Computed values

r²SCAN+rVV10 gives (benzene)(1,3-cyclohexadiene)ruthenium adsorbed on bare Mo(110) (molecularly adsorbed at 0.89 per nm²) (remark: partly dissociated, with a bond stretched by over 18%) a shortest bond from adsorbate Ru to surface Mo of 2.61 Å, a shortest bond from adsorbate C to surface Mo of 2.15 Å, a shortest bond from adsorbate H to surface Mo of 2.01 Å, a largest change in Ru-C bond length on adsorption of 1.030 Å, a largest change in C-C bond length on adsorption of 0.098 Å and a largest change in C-H bond length on adsorption of 0.074 Å.
scalar-relativistic Hartree-Fock predicts that an isolated Y⁰–Au⁰ atom pair (collision: head-on, energy: CM frame, electronic state: lowest found) (remark: not checked against measurements) has a distance of closest approach (at 1000 eV) of 0.723 Å and a distance of closest approach (at 3000 eV) of 0.527 Å.
transition-state theory on optB88-vdW//r²SCAN+rVV10 gives the reaction O-H* + HfCl4 → O-HfCl3* + HCl at a full inhibitor layer of butylphosphonic acid (bound by BuPO3H2 + OH* → PC4H10O3* + H2O; 5.6 per nm²), less one molecule per cell, on Cu₂O(100) model of the Cu native oxide, with 5.6 bridging OH sites per nm² (1.43 nm² supercell, gas pressure 10 Pa) (remark: not checked against measurements; from a constrained structure, not a true saddle; the reference layer relaxed to a lower form; the true top may be higher; with estimated vibrations) a log10 of the net rate per site in s⁻¹, ignoring competing reactions (150 °C) of -11.1, a log10 of the net rate per site in s⁻¹, ignoring competing reactions (250 °C) of -9.0 and a log10 of the net rate per site in s⁻¹, ignoring competing reactions (350 °C) of -7.5.
RPBE//rev-vdW-DF2 gives the reaction Ni(acac)* → Ni* + acac* on Al/Ni-terminated NiAl(110) precovered with 12.8 Al per nm² (0.94 nm² cell, acac: acetylacetonate) (remark: the surface itself rearranges) a reverse activation barrier from the separately adsorbed products of 0.84 eV.
ωB97X-D3(BJ) predicts that gaseous Sn(tBu)(NMe2) (name: (tert-butyl)(dimethylamido)tin) has a Hirshfeld charge on the Sn atom of 0.29 e, a Hirshfeld charge on the tert-butyl ligand of -0.14 e and a Hirshfeld charge on the dimethylamido ligand of -0.15 e.
r²SCAN+rVV10 predicts that the (101) surface of polar orthorhombic (Pca21) ZrO2 (polar axis c, bare, lowest termination found, mean of both sides, with O²⁻ added on the polarization's positive face and O²⁻ taken off on its negative one) (remark: not checked against measurements) has a surface energy of 1.96 J/m².
dielectric-dependent range-separated hybrid r²SCAN gives Ti adatom on freestanding monolayer 1T-SnSe₂ (remark: a shallow level, mostly set by the cell's size; depends on the cell's size; the same atoms are lower as another defect; such values missed their lab check) a transition level above valence band (+1/0) of 1.50 eV, a transition level below conduction band (+1/0) of 0.86 eV and a transition level relative to the vacuum level (+1/0) of -5.54 eV.
ωB97M-V/SMD//B3LYP-D4 with 12 explicit outer waters gives VO₂(H₂O)₄+ + C₃H₄O₄ = VO₂(C₃H₄O₄)(H₂O)₃+ + H₂O (aqueous) (ligand, in any protonation state: malonate) (remark: not checked against measurements, and ωB97M-V/SMD's mean absolute error on binding constants is 1.8 log units) a log10 of the equilibrium constant at 25 °C of -3.5 and a standard Gibbs energy of reaction at 25 °C of 20.0 kJ/mol.
r²SCAN gives a Ga atom (neighbours O at 1.80, 1.82, 1.83 and 1.94 Å; nearest metal Ga at 3.13 Å; 2.49 Å from the defect) at interstitial H (charge +1; as a hydroxyl; nearest metals Ga at 2.5 Å, Zn at 2.5 Å, In at 3.0 Å, Ga at 3.4 Å and In at 3.4 Å) in amorphous multicomponent oxide with In, Ga and Zn cations in a mole ratio of 1:4:1 (remark: not checked against measurements; a learned potential made the glass; without the cell's charged background, about 0.2 eV higher per unit of positive charge; with the core hole its sign may differ) an initial-state Ga 1s binding-energy shift (relative to its element's mean in the defect-free film) of -0.16 eV and an initial-state Ga 1s binding-energy shift (relative to the same atom without the defect) of 0.36 eV.
rev-vdW-DF2 gives Cp adsorbed on Si-terminated tetragonal MoSi2(112) (remark: the surface itself rearranges) a shortest bond from adsorbate C to surface Si of 1.96 Å and a longest C-C bond length within the adsorbate of 1.56 Å.
LAK on r²SCAN geometries predicts that 3C-SiC (F-43m) with Ga on 3.12% of the Si sites (1.5×10²¹ cm⁻³) (periodic array of neutral dopants, at the undoped r2SCAN lattice, no spin-orbit coupling) (remark: the same calculation in HSE06 missed its lab check) has a theoretical change in the band gap on doping (between the host-like band edges) of -0.041 eV.
r²SCAN+rVV10 gives the reaction RuCp2 → C10H9Ru* + H* (by C-H scission, on the surface's metal atoms; RuCp2 = bis(cyclopentadienyl)ruthenium) on O-precovered Ru(0001) (θ = 0.25 ML, hcp hollows, 2×2 structure) (1.01 nm² supercell) a Bader charge of the reacting Ru atom at the transition state of 0.14 e, a Bader charge of the reacting C atom at the transition state of -0.28 e and a Bader charge of the reacting H atom at the transition state of -0.04 e.